First-principles data

HSE06 gives neutral Ca on the Co site in double perovskite CoCa2TeO6 (simulation box of 40 atoms) a calculated widest gap in the density of states around EF of 3.971 eV, a calculated highest occupied to lowest unoccupied eigenvalue gap of 3.971 eV, a total magnetic moment per cell of 9 Bohr magnetons and a maximum site-projected spin moment of 2.708 Bohr magnetons.